PtScMgSi (P6₃mc) by GGA-PBEsol -> volume 17.3 Å³ per atom
Hf₄Te₃SO₂₀ (Pm) by SevenNet-l3i5 (machine-learned potential) -> highest zone-centre vibration of the computed cell 1049 cm⁻¹, energy of mixing from HfSO5 and HfTeO5 in the Pnma structure 5.075 meV/atom
Pt₃NaB (P6/mmm) by WC -> density of states within about 0.4 eV of the Fermi level 0.286 states/eV per atom
cadmium pyrovanadate (C2/m), F dopant on an O site (F_O) (site 1 of 3), 1/21 substitution by r²SCAN+rVV10 (remark: doubtful: it includes the strain energy of another functional's geometry) -> substitution energy 0.13 eV